Calculated properties

formula, space group, system, theory, remark, result
α-aluminum oxide, -, "Cl–Cl defect pair (ClO–ClO), in its lowest form at each charge", DD-r2SCAN, not checked against measurements, "relaxation volume in charge state 0 31.4 Å³; slope of the defect formation energy versus biaxial strain in the (001) plane (tensile positive) for charge state 0 -941 meV/%; minimum ∂E_form/∂ε over orientations, uniaxial tension along [100] with lateral relaxation, charge state 0 -357 meV/%; rate of change of the formation energy with uniaxial-stress tensile strain along [100], q = 0, highest value over orientations -306 meV/%"
orthorhombic antimony triselenide, #62, "Hf-on-Sb substitution (HfSb), on the 4c site with 5 Se neighbours at a mean 2.84 Å, in the growth that favours it most, with chemical potentials relative to the elements of -3.67 eV for Hf and 0 eV for Sb", r2SCAN+rVV10 with HSE06 band edges, not checked against measurements, formation energy E_f of the defect with charge +1 for a Fermi level at the top of the valence band 0.06 eV; formation energy E_f of the defect with charge -1 for a Fermi level at the top of the valence band 2.46 eV; defect formation energy at mid-gap 0.76 eV
aluminum antimonide (AlSb), -, "C-on-Al substitution (CAl), charge -1", DFT-PBEsol, "its small supercell probably lowers the symmetry; from a small supercell, whose images affect the defect strongly", C–Sb interatomic distance (4 closest Sb neighbours) 2.36 Å; spring constant along the C–Sb axis for each of the 4 nearest Sb atoms 3.7 eV/Å²
pristine TiN(100), -, "C atom (in C6H18HfN3; bonded to 3 H and N; one of 6 alike) of the adsorbed product of the step Hf(NMe2)4 → Hf(NMe2)3* + NMe2*, coverage 0.86 per nm²", r2SCAN ΔSCF on r2SCAN+rVV10 geometries, not checked against measurements; the program warned about the relaxation's electronic state; the product may have lower forms, "initial-state part of the C 1s shift (relative to C bonded to 3 H and N in gaseous Hf(NMe2)4, a mean over 8 such atoms, after adding the adsorbate-free surface's work function) 0.55 eV"
amorphous In-Ga-Zn-O (In:Ga:Zn = 3:2:1), -, "O atom (bonded to 3 In and 1 Ga; 3.31 Å from the defect) at an O vacancy (charge +2; the missing O was bonded to 1 Ga and 3 Zn; nearest metals Zn at 2.4 Å, Zn at 2.5 Å, Zn at 2.6 Å, Ga at 2.7 Å and In at 3.1 Å)", DFT-r2SCAN, "not checked against measurements; a learned potential made the glass; without the cell's charged background, about 0.2 eV higher per unit of positive charge; with the core hole its sign may differ", initial-state oxygen 1s core-electron binding energy minus its mean value in the film without defects 0.20 eV; initial-state oxygen 1s core-electron binding energy minus that of the same atom without the defect -0.10 eV
unsupported 8-cation-layer ZrO₂ (210) slab cleaved from the antipolar Pbca phase, -, "indexed on a 10.1 × 5.3 × 5.1 Å cell, with 6 H2O taken up on each face per 74 Å² cell", r2SCAN on r2SCAN+rVV10 geometries, not checked against measurements; sensitive to the arrangement of H, abs(E_vac(top face) − E_vac(bottom face)) 0.00 eV
HZO (HfZrO₄), #7, "Al–H defect pair (Al_{Zr}–Hᵢ), polar orthorhombic phase, Hf and Zr in alternate (001) planes, charge -1, spin 1/2, about C1 symmetry, nucleus: Hf with 7 O at 2.06 to 2.24 Å, 3.45 Å from the atom with the most spin", DFT-HSE06, hardly checked against measurements for such a metal; this charge is never the stable one; the isotropic part lacks core polarization, ¹⁷⁷Hf isotropic hyperfine parameter a_iso 29.0 MHz; ¹⁷⁷Hf dipolar HFC A_dip (A∥ = A_iso + 2A_dip) -0.74 MHz
hydroxylated bixbyite In₂O₃(111) (3.4 bridging OH nm⁻²), -, "reaction O-H* + Ti(OiPr)4 → O-Ti(OiPr)3* + iPrOH (first ligand exchange), 1.78 nm² cell", rev-vdW-DF2//r2SCAN+rVV10, r2SCAN+rVV10 missed its lab check on barriers; a more strongly bound state lies off this path, activation barrier relative to the adsorbed state 0.42 eV
sublimation 1/2 Li2(C10H18N3)2(s) → LiC10H18N3(g) (C10H18N3 has SMILES CN(C)Cc1ccc(CN(C)C)[n-]1), -, "molecular crystal, space group P21/c, 4 formula units per primitive cell", PBE0-D4//rev-vdW-DF2, the same calculation in rev-vdW-DF2 missed its lab check on differences between like compounds, "static-lattice sublimation energy 191.3 kJ/mol; latent heat of sublimation at 298 K, estimated by subtracting 2RT from the static energy 186.3 kJ/mol"
initially bare 4H-SiC(11-20) slab + 7.5 Cl nm⁻², -, "removal of one surface atom as SiCl4(g), 1.07 nm² cell", RPBE//r2SCAN+rVV10, not checked against measurements; an upper bound, "energy required for removal at the least strongly held site found, any ligands being taken from the surface 1.02 eV"
gaseous IrCl3Br, -, name: bromotrichloroiridium, G0W0@ωB97X-D3(BJ)//ωB97X-D3(BJ), not checked against measurements; a ground state's spin is unsure, "vertical ionization energy from occupied level 7 (counted from the HOMO, degenerate levels as one) 11.3 eV; vertical ionization energy from occupied level 8 (counted from the HOMO, degenerate levels as one) 11.3 eV; vertical ionization energy from occupied level 9 (counted from the HOMO, degenerate levels as one) 11.6 eV; vertical ionization energy from occupied level 10 (counted from the HOMO, degenerate levels as one) 11.7 eV; vertical ionization energy from occupied level 11 (counted from the HOMO, degenerate levels as one) 11.8 eV; vertical ionization energy from occupied level 12 (counted from the HOMO, degenerate levels as one) 12.1 eV"
rutile titanium dioxide, -, "Mg–vacancy defect pair (MgTi–VO), charge +1, spin 1/2, about C1 symmetry, nucleus: O with 3 Ti at 1.93 to 2.14 Å, 2.58 Å from the atom with the most spin", r2SCAN on HSE06 geometries, this charge is never the stable one, ¹⁷O quadrupole coupling constant -1.64 MHz; atomic spin population (Voronoi partitioning) 0.072 electrons
(2×2)-O_fcc/Ir(111) at θ_O = 0.25, -, "Co atom (in C3CoNO4; bonded to N, 2 C and O, and to Ir of the surface) of reacted Co(CO)3(NO) (split into C2CoNO3 (on Ir) and CO (on Ir and O)), coverage 0.98 per nm²", PBEsol ΔSCF on r2SCAN+rVV10 geometries, "its lab check passed, but had no case like this; its calibration, in a metal, may not carry over; other products may be lower; less sure for a transition metal in a compound", Co 2p3/2 core-level binding energy relative to E_F (calibrated against one experimental peak) 778.96 eV
ferroelectric lithium niobate, -, Ba-on-Li substitution (BaLi), DFT-r2SCAN, this charge state isn't settled, distance between Ba and its nearest neighbor O in the 0 charge state 2.37 Å; off-center displacement of Ba (charge state 0) 0.55 Å
SiH₃Cl on Ni/Si-terminated NiSi(111) with 1.3 iPr-amd nm⁻² preadsorbed, -, "1.54 nm² cell, iPr-amd: N,N'-diisopropylacetamidinate", rev-vdW-DF2, this method missed its lab check on clean surfaces; an adsorbed state may be short-lived, "surface binding energy of the adsorbate, E_b (negative if bound) -0.48 eV"
amorphous oxide of Ga and Zn in the atomic ratio 1:5, -, "O atom (bonded to 1 Ga and 3 Zn at 1.87 to 2.20 Å), defect-free, quenched sample 3", LAK on r2SCAN geometries, such values missed their lab check; a learned potential made the glass, nuclear quadrupole coupling constant C_Q of ¹⁷O 2.72 MHz
organosilicate glass (SiCOH) with one methyl group to three Si (modelled as Si30C10O55H30), -, "reaction Si-O + CH3OH → Si-OCH3 + H-O of one molecule with one Si-O bond, at one 1.63 Å bond picked for a low product, with the attacked Si bonded to 3 O and 1 C, and the leaving O to 2 Si at an angle of 151° to the bond", r2SCAN+rVV10, "barely checked against measurements; the glass is a bond-switching model; probably about 0.2 eV too low, to judge by coupled cluster on molecules", ΔE‡ (relative to the separated gas molecule and glass) 0.96 eV; ΔE‡ relative to the molecule's lowest minimum beside the bond 1.19 eV
iridium monosilicide (IrSi), #62, "isolated 3.14 nm thick (001) slab, 40 atomic layers, both faces Si-terminated and cut 0.89 Å above the next Ir layer, 300 K, current along [010]", PBEsol + non-self-consistent spin-orbit coupling on rescaled r2SCAN geometries, not checked against measurements, ballistic conductance per unit width 26.2 G₀/nm; G_ballistic/A 0.650 ×10¹⁵ S/m²; per-area ballistic conductance ratio (G/A)/(G/A)_bulk 0.956; σ/σ_bulk (same constant τ) 0.829
silicon (Si), -, "Al–Zn defect pair (AlSi–ZnSi), net spin 1 μB at charge 0 and 0 μB at charge -1", DFT-HSE06, "such barriers missed their lab check, and real ones can be far lower", Marcus barrier for valence-band hole capture by the -1 charge state 0.08 eV
amorphous In-Zn oxide (In:Zn = 1:1), -, "In atom (bonded to 5 O and 1 H; to 5 O without the defect; 2.16 Å from the defect) at interstitial H (charge -1; as H on metal; nearest metals In at 1.9 Å, Zn at 2.0 Å, In at 2.2 Å, In at 3.0 Å and In at 3.4 Å)", LAK on r2SCAN geometries, "such values missed their lab check, which had only other elements; a learned potential made the glass; usually not the lowest form at this charge; includes a lasting rearrangement of the glass", ¹¹⁵In quadrupolar coupling constant C_Q -188 MHz
interstitial In in amorphous Ni₅₀Zr₅₀, -, "relaxed from the largest voids, mean over sites", PBEsol on r2SCAN geometries, the same calculation in r2SCAN missed its lab check; a learned potential made the glass; single hops understate the barrier to diffusion, "single-hop diffusion barrier, easiest hop 1.22 eV"
bare m-HfO₂(001) surface, -, "O atom (in C6H15O3Si; bonded to C and Si, and to Hf of the surface; O-C 1.49 Å, O-Si 1.70 Å, O-surface Hf 2.26 Å) of reacted Si(OEt)4 (split into C6H15O3Si (on Hf and O) and C2H5O (on Hf)), coverage 0.95 per nm²", r2SCAN on r2SCAN+rVV10 geometries, "the surface is metastable, as it has a lower form; other products may be lower", Q_Bader of O (ground state) -1.39 e; atoms-in-molecules (AIM) charge on O with the core vacancy present and its charge counted -0.82 e; increase in the adsorbate's Bader electron population with the core hole (an overestimate of the charge transfer) 0.16
cubic diamond (carbon), -, "Al–vacancy pair (AlC–VC), charge -2, spin 1/2, about C2h symmetry, nucleus: Al with 6 C at 2.00 to 2.02 Å, part of the defect, 2.02 Å from the atom with the most spin", DD-PBE0 on HSE06 geometries, -, ²⁷Al nuclear quadrupole coupling constant (NQCC) -3.14 MHz; atomic spin population (Voronoi partitioning) 0.025 electrons
aluminum nitride (AlN), -, "Si–vacancy defect pair (SiAl–VN), net spin 1 μB at charge -1 and 0 μB at charge -2, in a metastable form at charge -2", DD-r2SCAN, one charge is never the lowest (negative U), configuration-coordinate difference ΔQ between the q = -1 and q = -2 equilibrium geometries 1.30 amu^½ Å; maximum atomic displacement between charge states -1 and -2 0.13 Å